First-principles data

[DFT-HSE06] gallium(III) nitride (GaN), Rh_i center, charge 0, spin 1/2, about C1 symmetry, nucleus: Ga with 4 N at 1.91 to 2.04 Å and 1 Rh at 2.50 Å, 2.5 Å from the atom with the most spin: ⁶⁹Ga quadrupole coupling constant = -20.0 MHz, asymmetry parameter η = 0.80, spin density integrated over the atom's Voronoi cell = 0.003 electrons, l = 0 projected spin population in the atom's PAW sphere = -0.002 electrons, spin-up minus spin-down p occupation in the atom's PAW sphere = -0.001 electrons, d-orbital spin population in the atom's PAW sphere = 0.004 electrons